DFT results

Compound & Case & Theory & Remark & Core-level N 1s binding-energy shift (relative to N bonded to 2 C and Si in gaseous SiH(NMe2)3) [eV] \\
\hline
bare monoclinic HfO2(-111) & N atom (in C4H13N2Si; bonded to 2 C and Si, and to Hf of the surface; one of 2 alike) of the adsorbed product of the step SiH(NMe2)3 → SiH(NMe2)2* + NMe2*, coverage 0.76 per nm² & HSE06 ΔSCF on r²SCAN+rVV10 geometries & not checked against measurements; the product may have lower forms & 1.26 \\